crystal; symmetry; system; functional; surface energy [J/m2]
ordered Mo0.75W0.25Si2(010) surface; #71; 7.9 Å thin film; PET-OMAD-S (machine-learned potential); 2.43